Simulation summary

Task: estimate the ωB97M-V//ωB97X-D3(BJ) result for the gas-phase dissociative ionization e⁻ + InEtCl2 → InEtCl + Cl⁺ + 2 e⁻ (remark: not checked against measurements).
Answer: thermochemical threshold at 0 K 16.92 eV

Q: What does DD-RSH-CAM give for Ru on Al's site in α-Al2O3 (space group R-3c)?
A: The no-phonon line energy for hole trapping by the defect in charge state -1 is 5.54 eV, the E$_{rel}$ (h⁺ capture at q = -1) is 1.14 eV, the average phonon energy for hole capture in charge state -1 is 93 meV, the lower bound on the Huang–Rhys factor S for hole capture in charge state -1 is 12.2, the classical energy barrier for hole capture by multiphonon emission at charge -1 is 4.26 eV and the free-to-bound emission peak (radiative hole capture, initial q = -1) is 4.40 eV.

Q: What does vdW-DF2 give for SiMe3Cl adsorbed on bare NiSi(010), in the setting Pnma, whose b is the shortest axis (coverage 0.89 per nm², reacted: split into SiC3H9 (on Si) and Cl (on Si), 1 Si-Cl bond opened) (remark: not checked against measurements; the thin slab distorts; the surface is metastable, as it has a lower form; other products may be lower)?
A: The reactive adsorption energy from the gas (negative if exothermic) is -1.01 eV.

Q: What does transition-state theory on r²SCAN+rVV10 give for the reaction Hf(NMe2)4 → C8H23HfN4* + H* (by C-H scission; Hf(NMe2)4 = tetrakis(dimethylamido)hafnium) at a full inhibitor layer of 1,3-dimethylimidazol-2-ylidene (bound by IMe → C5H7N2* + ½ H2; 3.4 per nm²), less one molecule per cell, on clean copper (111) surface (lateral cell area 1.48 nm², under 10 Pa of gas) (remark: not checked against measurements; a product has no bond to the surface, and might desorb; assumes that the H is carried off; from a constrained structure, not a true saddle; its electronic state is in doubt; the inhibitors move aside, over an unknown barrier; with estimated vibrations)?
A: The base-10 logarithm of the per-site net rate in s⁻¹ at 150 °C, assuming no competing reactions is -11.3, the base-10 logarithm of the per-site net rate in s⁻¹ at 250 °C, assuming no competing reactions is -10.2 and the base-10 logarithm of the per-site net rate in s⁻¹ at 350 °C, assuming no competing reactions is -9.4.

Q: What does ωB97M-V//PBE0-D3(BJ) give for the gas-phase reaction Ga(NEt2)3 + H2O → Ga(NEt2)2(OH) + HNEt2 (remark: not checked against measurements; the saddle lies below the separated products; the reactants first form a complex; the barrier from the reactants' complex may be much higher)?
A: The enthalpy of activation, ΔH‡, at T = 298 K for a single step, with separated reactants as the zero of enthalpy is -27.2 kJ mol⁻¹, the ΔG‡ (298 K, 1 bar), one step, relative to separated reactants is 23 kJ mol⁻¹, the ΔG‡ (500 K, 1 bar), one step, relative to separated reactants is 56 kJ mol⁻¹ and the ΔG‡ (700 K, 1 bar), one step, relative to separated reactants is 89 kJ mol⁻¹.

Q: What does r²SCAN give for the Rh(111)/Si-terminated 3C-SiC(111) coincidence interface containing Cl (solute at its lowest-energy site, one per 0.75 nm², with SiC strained 0.7% and 0.7% to fit a 4:3 surface-cell match at 30° rotation) (remark: an idealized interface, with no sites tried inside the SiC)?
A: The nearest Si neighbor distance of the Cl solute is 2.16 Å, the nearest Rh neighbor distance of the Cl solute is 2.35 Å, the Bader charge of solute Cl is -0.68 e, the local magnetic moment of the Cl solute from Hirshfeld analysis is 0.00 μB and the Voronoi volume of the Cl solute is 15.3 Å³.

Task: estimate the harmonic transition-state theory on optB88-vdW//rev-vdW-DF2 result for *TiH(NH$_{2}$)F → *TiH(NH$_{2}$) + *F on the N/Ti-terminated TiN(100) facet (remark: the same calculation in rev-vdW-DF2 missed its lab check on barriers).
Answer: log10 of the rate constant of the forward reaction in s⁻¹ at 200 °C -4.1, log10 of the rate constant of the forward reaction in s⁻¹ at 300 °C -1.2, log10 of the rate constant of the forward reaction in s⁻¹ at 400 °C 0.8 and log₁₀(k_−1/s⁻¹), reverse step, per site with θ = 1 for each reacting adsorbate, T = 300 °C 7.1

Task: estimate the RPBE//rev-vdW-DF2 result for the reaction TaCp(CO)2* → TaCp(CO)* + CO* on Al-terminated Al3Ta(110).
Answer: E$_{a}$ from the adsorbed reactant 0.73 eV

Task: estimate the r²SCAN ΔSCF result for the O atom (of those within 4 Å) whose 1s level changes most at an O vacancy holding one H (charge +1) in a-InGaO (In:Ga = 2:1) (remark: not checked against measurements; a learned potential made the glass; without the cell's charged background, about 0.2 eV higher per unit of positive charge; some sites include a lasting rearrangement of the glass).
Answer: O 1s BE shift vs. the defect-free film's O mean (average of 5 sites) 0.10 eV, O 1s core-level binding energy shift relative to the O average in the defect-free film (minimum over 5 sites) -0.58 eV and O 1s core-level binding energy shift relative to the O average in the defect-free film (maximum over 5 sites) 0.48 eV

Q: What does r²SCAN give for dissolved Si in MoN (space group Pnma) (rich limits set by the pure elements or spontaneous vacancies, ignoring other compounds) (remark: this method missed its lab check; the perfect host can distort, which makes this less sure; may not be converged with the cell's size; this route is in doubt)?
A: The Mo-rich equilibrium activation enthalpy of diffusion via V_Mo, with its most stable site as the zero of energy is 3.03 eV and the equilibrium E$_{a}$ for Mo-vacancy-assisted diffusion from the ground-state site, N-rich is 2.01 eV.

Q: What does rev-vdW-DF2 give for CHCCCH$_{2}$CHC(ads) on Rh(211)?
A: The d(C_ads–Rh_surf), shortest is 1.92 Å and the max. C-C bond length (adsorbate) is 1.51 Å.

Q: What does r²SCAN give for a complex of a silicon monovacancy and interstitial hydrogen in zinc-blende Si$_{0.5}$Ge$_{0.5}$ (-3 charge state in the ordered alloy) (remark: leaves out electrons in basins with no nucleus)?
A: The net atomic charge from Bader analysis for one Ge atom 2.0 Å from the center of the defect is -0.03 e, the net atomic charge from Bader analysis for one Ge atom 2.2 Å from the center of the defect is -0.07 e, the average Bader charge of 2 Ge atoms 2.3 Å from the defect center is -0.10 e, the net atomic charge from Bader analysis for one Si atom 3.5 Å from the center of the defect is 0.34 e, the average Bader charge of 2 Si atoms 3.6 Å from the defect center is 0.34 e and the average Bader charge of 2 Si atoms 3.8 Å from the defect center is 0.31 e.

Task: estimate the HSE06 on r²SCAN geometries result for the Si vacancy at the Si core of the basal 90° Shockley partial in SiC (space group P63mc) (4H polytype, Burgers vector 1/3⟨1-100⟩, line along ⟨11-20⟩, glide plane (0001), core structure: glide set, with the single-period reconstruction, one defect per 12.3 Å of line) (remark: not checked against measurements; a neighbour fills the vacancy at the core or in the bulk).
Answer: ground-state charge of the core-segregated defect with E$_{F}$ at the middle of the band gap 1 e, equilibrium charge state q in the bulk for E$_{F}$ = E$_{VBM}$ + E$_{g}$/2 1 e, Fermi level above the bulk VBM at which the defect at the core changes between charge states +2 and +1 1.13 eV, Fermi level above the bulk VBM at which the defect at the core changes between charge states +1 and 0 1.62 eV, Fermi level above the bulk VBM at which the defect at the core changes between charge states 0 and -1 2.25 eV and charge transition level ε(+2/+1) in the bulk, relative to the VBM 1.31 eV

Q: What does optB88-vdW//r²SCAN+rVV10 give for the reaction Si-H* + Si2H6 → Si-SiH3* + SiH4 on H-passivated Si(100)-2×1 with each dimer atom bonded to one H (simulation cell cross-section 1.18 nm²) (remark: not checked against measurements)?
A: The ΔE$_{r}$ for forming the adsorbed products from the non-interacting reactants is -0.57 eV, the ΔE$_{rxn}$ (separated reactants → separated products) is -0.36 eV and the byproduct desorption energy, E$_{des}$ is 0.21 eV.

Q: What does r²SCAN give for a complex of silicon at the gallium position and a gallium monovacancy in InGaZnO$_{4}$ (space group P2/m) (cations ordered, energetically most favourable configuration at each charge) (remark: not checked against measurements)?
A: The lowest diagonal component of the elastic dipole tensor in its principal axes, for charge state -2 and a Fermi level at the valence band edge (positive if it swells the crystal) is -5.6 eV, the middle of the three eigenvalues of the elastic dipole P, charge state q = -2, Fermi level pinned at the VBM, P > 0 for expansion is 1.5 eV and the P$_{max}$(q = -2, E$_{F}$ = E$_{VBM}$), largest eigenvalue of the elastic dipole tensor (positive = expansion) is 6.3 eV.

Q: What does ωB97M-V//ωB97X-D3(BJ) give for the ionizing collision of an electron with a free Ti(O)H molecule producing TiO + H⁺ + 2e (remark: not checked against measurements)?
A: The thermochemical threshold at 0 K is 16.12 eV.